Simulation summary

Mg3ZnTi2O8 in R-3m
functional: SevenNet-l3i5 (machine-learned potential)
bulk modulus K: 149 GPa

iron indium fluoride (FeInF₆) in R3̄
functional: MACE-MPA-0 (machine-learned potential)
remark: not the ground state
bulk modulus K: 22 GPa